Simulation summary

Crystal	Space group	Functional	Voigt–Reuss–Hill shear modulus [GPa]	Young's modulus E in the Hill approximation [GPa]	Elastic modulus C11 [GPa]	Elastic modulus C12 [GPa]	Elastic modulus C13 [GPa]	Elastic modulus C33 [GPa]
LiGaSi	P63/mmc	PET-MAD-S 1.6 (machine-learned potential)	22.77	58.52	162.3	59.66	8.42	40.92